wurtzite gallium(III) nitride (space group P6$_3$mc, no. 186), ruthenium substitutional on gallium, charge -1, spin 2, about Cs symmetry, nucleus: Ru with 4 N at 2.13 to 2.16 Å, part of the defect and with the most spin by DFT-HSE06 (remark: not checked against measurements; the ground state is unsure) -> quadrupole coupling eQVzz/h of ¹⁰¹Ru 228 MHz, field-gradient asymmetry η 0.02